r2SCAN with HSE06 band edges predicts that Ti on Te's site in CaTiTeO6 (P312) (in the growth that favours it most) (remark: further charges may be stable) has a formation energy with the Fermi level at midgap of 2.34 eV. r2SCAN with HSE06 band edges gives a gallium antisite on the lanthanum site (GaLa) in rhombohedral perovskite lanthanum gallate (growth conditions most conducive to defect formation) a defect formation energy ΔH_D,q (q = +1, E_F = E_V) of 1.58 eV.